triclinic Nd$_2$(C$_2$O$_4$)$_3$·6H$_2$O (P$\bar{1}$, No. 2) was studied in r2SCAN+rVV10, where its elastic modulus c$_{44}$ equals 28.8 GPa, its elastic modulus c$_{55}$ equals 18.3 GPa, its elastic modulus c$_{66}$ equals 9.3 GPa, its elastic modulus c$_{14}$ equals 9.7 GPa, its elastic modulus c$_{15}$ equals -10.9 GPa and its elastic modulus c$_{16}$ equals 10.4 GPa.
Within r²SCAN, cubic GaNiCoSc (F$\bar{4}$3m, No. 216) is found to have a gallium 4s occupation number per atom of 1.2, a normalized first moment of the occupied Ga 4s projected density of states about E$_F$ of -7.31 eV, a gallium 4p occupation number per atom of 2.8 and a normalized first moment of the occupied Ga 4p projected density of states about E$_F$ of -3.19 eV.
Within r²SCAN, monoclinic CrBaO$_4$ (P2$_1$/c, No. 14) is found to have an electron m* (∥ b) of 6.6 m0, a m$_e$* (20° from c*) of 7.2 m0 and an electron effective mass along a direction 20° from [100] of 14 m0.
rhombohedral Pu$_3$CaRb$_4$O$_8$ (R$\bar{3}$m, No. 166) was studied in r²SCAN, where its Pu–O nearest-neighbor distance equals 2.33 angstrom, its Ca–O nearest-neighbor distance equals 2.44 angstrom and its Rb–O nearest-neighbor distance equals 2.88 angstrom.
Within r2SCAN+U+rVV10, monoclinic MnLiCsI$_4$ (P2$_1$/m, No. 11) is found to have a cesium electric field gradient (V$_{zz}$) of 1.61 ×10²¹ V/m², a Cs quadrupolar asymmetry parameter η$_Q$ of 0.97, a magnitude of the Cs quadrupole coupling constant of 0.133 MHz, a highest ν$_{NQR}$(Cs) of 0.026 MHz, a lithium electric field gradient (V$_{zz}$) of 0.019 ×10²¹ V/m² and a Li quadrupolar asymmetry parameter η$_Q$ of 0.59.
TiNbS4 (P2/m) was studied in r2SCAN+rVV10, where its ħω_p equals 3.41 eV, its √⟨v_F²⟩ equals 4.83 ×10⁵ m/s, its ρ$_{0λ}$ product equals 21.1 ×10⁻¹⁶ Ω m², its minimum plasma frequency equals 1.25 eV, its largest principal plasma frequency equals 4.35 eV and its ρλ product along the best axis equals 13.2 ×10⁻¹⁶ Ω m².
HfZrCu2Si4 (P4mm) was studied in r²SCAN, where its bare conduction-electron plasma energy E$_p$ equals 4.35 eV, its smallest principal Drude plasma energy ħω_p equals 3.50 eV, its first (lowest) plasmon energy equals 18.21 eV, its solar absorptance of an opaque sample equals 45 %, its visible light transmittance of a 10 nm film equals 22 % and its hyperbolic spectral bandwidth Δ(ħω) equals 0.00 eV.
tetragonal InAgZr$_2$ (I4/mmm, No. 139) was studied in r²SCAN, where its zirconium 4d occupation number per atom equals 3.1, its normalized first moment of the occupied Zr 4d projected density of states about E$_F$ equals -1.65 eV, its silver 4d occupation number per atom equals 9.7, its normalized first moment of the occupied Ag 4d projected density of states about E$_F$ equals -5.10 eV, its indium 5s occupation number per atom equals 1.2 and its normalized first moment of the occupied In 5s projected density of states about E$_F$ equals -6.08 eV.
monoclinic Ca$_3$Sr$_2$Ba$_4$ (C2/m, No. 12) was studied in r²SCAN, where its resistivity–mean free path product along the worst axis equals 120 ×10⁻¹⁶ Ω m² and its degree of transport spin polarisation equals -16 %.
trigonal SnPd$_3$Sc$_2$ (P$\bar{3}$m1, No. 164) was studied in r²SCAN (remark: metallic, and in good metals electrons carry most of the heat), where its bulk-to-shear modulus ratio equals 3.43, its v$_l$ equals 4.67 km s⁻¹, its transverse wave speed c$_T$ equals 2.14 km s⁻¹, its Debye-averaged speed of sound equals 2.41 km s⁻¹, its Debye characteristic temperature equals 276 K and its minimum phonon thermal conductivity equals 0.74 W/m·K.
hexagonal Al$_3$RhSc$_3$Si$_2$ (P$\bar{6}$2m, No. 189) was studied in r²SCAN, where its λ$_{dip}$ (reflectance) equals 530 nm and its reflectance at the dip equals 45 %.
monoclinic In$_3$Ta$_4$Sc$_2$C$_3$ (C2/c, No. 15) was studied in r²SCAN, where its scandium 3d occupation number per atom equals 1.9, its normalized first moment of the occupied Sc 3d projected density of states about E$_F$ equals -2.59 eV, its tantalum 5d occupation number per atom equals 3.9, its normalized first moment of the occupied Ta 5d projected density of states about E$_F$ equals -3.30 eV, its indium 5s occupation number per atom equals 1.1 and its normalized first moment of the occupied In 5s projected density of states about E$_F$ equals -5.88 eV.
Within r²SCAN, monoclinic V$_2$Mg$_2$CuO$_8$ (P2$_1$/c, No. 14) is found to have a Curie–Weiss temperature of 3.2 K.
tetragonal PdIrP (P4/nmm, No. 129) was studied in r²SCAN, where its elastic modulus c$_{11}$ equals 273 GPa, its elastic modulus c$_{12}$ equals 174 GPa, its elastic modulus c$_{13}$ equals 112 GPa, its elastic modulus c$_{33}$ equals 331 GPa, its elastic modulus c$_{44}$ equals 35.8 GPa and its elastic modulus c$_{66}$ equals 130 GPa.
tetragonal ordered Sr$_{0.5}$Ca$_{0.5}$Si$_2$ (I$\bar{4}$m2, No. 119) was studied in r²SCAN, where its average Bader volume per Sr atom equals 18.2 Å3, its average Bader volume per Ca atom equals 14.3 Å3 and its average Bader volume per Si atom equals 24.3 Å3.
trigonal V$_2$InBiO$_8$ (P$\bar{3}$m1, No. 164) was studied in r²SCAN, where its average Bader charge of Bi equals 2.09 e, its average Bader charge of In equals 2.08 e, its average Bader charge of V equals 2.26 e and its average Bader charge of O equals -1.09 e.